First-principles data

PET-OMat-S (machine-learned potential) gives orthorhombic CrIr2Rh (space group Ama2, no. 40) a formation enthalpy of -0.21 eV per atom. HSE06 predicts that a (001)-oriented surface of tetragonal CrRaS2 (space group P4/nmm, no. 129) (9.1 Å thick layer) (remark: doubtful) has an EA of 2.49 eV. HSE12s predicts that a (001)-oriented surface of cubic Ga12Mn (space group Im-3, no. 204) (7.5 Å thick layer) (remark: doubtful: it includes the strain energy of another functional's geometry) has a surface energy γ of 0.44 J/m^2. r2SCAN predicts that a (0001)-oriented surface of hexagonal Au2Ga2Sb (space group P63/mmc, no. 194) (19.2 Å thick layer) has a theoretical band gap E_g of 0.00 eV.